First-principles data

CdY3C (No. 221); r²SCAN+rVV10; hyperbolic window width ΔE: 0.00 eV; CIELAB chroma: 10; lightness L*: 72; a*: -2; b* value: -10; lowest of the three principal plasma energies: 1.97 eV
Mg6Ca7Si14 (No. 191); r2SCAN; hyperbolic window width ΔE: 0.67 eV; CIELAB chroma: 7; lightness L*: 72; a*: 1; b* value: -7; lowest of the three principal plasma energies: 1.26 eV
AgCa2Si3 (No. 69); r2SCAN; hyperbolic window width ΔE: 0.02 eV; CIELAB chroma: 4; lightness L*: 71; a*: -1; b* value: -4; lowest of the three principal plasma energies: 1.61 eV
Heusler InPd2Mg; r2SCAN; hyperbolic window width ΔE: 0.00 eV; CIELAB chroma: 30; lightness L*: 81; a*: 7; b* value: 29; lowest of the three principal plasma energies: 8.01 eV
Ga2ZnMg2 (No. 127); r2SCAN; hyperbolic window width ΔE: 0.00 eV; CIELAB chroma: 7; lightness L*: 89; a*: -5; b* value: -5; lowest of the three principal plasma energies: 6.88 eV
Pt2Ca (No. 194); r2SCAN; hyperbolic window width ΔE: 0.00 eV; CIELAB chroma: 5; lightness L*: 78; a*: 3; b* value: 4; lowest of the three principal plasma energies: 2.57 eV
CaHg3 (Pm-3m); r2SCAN; hyperbolic window width ΔE: 0.00 eV; CIELAB chroma: 2; lightness L*: 88; a*: 1; b* value: -1; lowest of the three principal plasma energies: 6.79 eV
B2 ZnY; r2SCAN; hyperbolic window width ΔE: 0.00 eV; lowest of the three principal plasma energies: 4.45 eV; localized surface plasmon resonance quality factor −ε_1/ε_2 at 532 nm: 0.00
BaSn2 (P-3m1); r2SCAN; hyperbolic window width ΔE: 0.00 eV; CIELAB chroma: 2; lightness L*: 75; a*: 0.00; b* value: -2; solar absorptance α_s (flat surface): 53 %
Hf4C3Cl2 (No. 164); r²SCAN+rVV10; hyperbolic window width ΔE: 0.33 eV; CIELAB chroma: 14; lightness L*: 59; a*: 0.00; b* value: 14; lowest of the three principal plasma energies: 0.58 eV
PbHgMg (No. 107); r2SCAN; hyperbolic window width ΔE: 0.00 eV; CIELAB chroma: 2; lightness L*: 92; a*: 0.00; b* value: 2; lowest of the three principal plasma energies: 5.37 eV
C14 Laves phase Tc2Zr; r2SCAN; hyperbolic window width ΔE: 0.00 eV; CIELAB chroma: 3; lightness L*: 83; a*: 3; b* value: 2; lowest of the three principal plasma energies: 3.77 eV